DFT results

| Crystal | Symmetry | Case | Method | Remark | Result |
|---|---|---|---|---|---|
| ordered Cd0.875Hg0.125S0.75Se0.25 | No. 156 | P_Se defect (next to 4 Cd), substitution level 1/6 | DFT (r2SCAN) | - | lattice constant a 4.192 Å; lattice constant c 27.51 Å; mean distance from the doped site to its 4 nearest neighbours 2.497 Å; change in volume per atom -0.543 % |
| Cu2Mg3Y3Zn | No. 157 | Pd_Cu defect, substitution level 1/6 | DFT (PBEsol) | - | substitution energy -1.44 eV |
| F7Na2NiV | No. 74 | - | LDA+U | not the ground state | largest spin moment on one atom 1.863 μB |
| PtS2Se2Ta | No. 156 | Nb_Ta defect, substitution level 1/4 | hybrid DFT (HSE06) | doubtful: it includes the strain energy of another functional's geometry | substitution energy -0.04 eV |
| FePd2Zn | - | thin film exposing the (110) face, slab thickness of about 8 Å | hybrid DFT (HSE06) | - | density of states within about 0.2 eV of the Fermi level 0.260 states/eV per atom; spin polarisation near the Fermi level -47.57 %; largest spin moment on one atom 3.509 μB |
| Cu2Ga3Sc3 | No. 63 | Ge_Ga defect (10-fold site), substitution level 1/18 | DFT (LDA) | doubtful: it includes the strain energy of another functional's geometry | substitution energy -0.33 eV |
| CGa2Ti6 | No. 225 | (111) slab, 14.0 Å thin film | DFT (r2SCAN) | doubtful: it includes the strain energy of another functional's geometry | surface energy 1.82 J/m2 |
| Ir5Sc4Ti | No. 123 | (110) slab, 8.7 Å thin film | r2SCAN+SOC | - | work function 4.24 eV |
| AlSb4SnZr10 | No. 97 | - | DFT (PBEsol) | - | elastic constant C33 195.7 GPa; elastic constant C44 38.17 GPa; Poisson's ratio (Hill average) 0.295 |
| Ag8P | No. 139 | (110) slab, 12.1 Å thin film | DFT (r2SCAN) | - | surface energy 1.08 J/m2 |
| GeV5 | No. 65 | - | MACE-MPA-0 (machine-learned potential) | - | shear modulus (Hill average) 58.55 GPa; Young's modulus (Hill average) 157.3 GPa; Poisson's ratio (Hill average) 0.343; longitudinal speed of sound in a polycrystal 6.009 km/s; transverse speed of sound in a polycrystal 2.935 km/s; elastic Debye temperature 414.0 K |
| Te8TiWZr2 | No. 12 | isolated sheet, 1 monolayer | rVV10 | - | density of states within about 0.2 eV of the Fermi level 0.675 states/eV per atom |
| AgCu2GaTe4 | Amm2 | - | hybrid DFT (HSE06) | - | volume 27.8 Å³/atom |
| Y4RuCu2Zn | R-3m | Fe substituting for Cu, 1 in 8 | DFT (r2SCAN) | - | substitution energy 1.47 eV |
| ordered Mg0.5Cd0.5Se0.5Te0.5 | No. 160 | - | HISS+SOC | - | mean electron effective mass 0.17 m_e |
| Au2Hg2Pt4Zr | No. 44 | - | DFT (r2SCAN) | doubtful: the cell and its end members may not have kept one structure | energy of mixing from ZrPt4Au4 and ZrPt4Hg4 in the I4/mmm structure -2.062 meV/atom |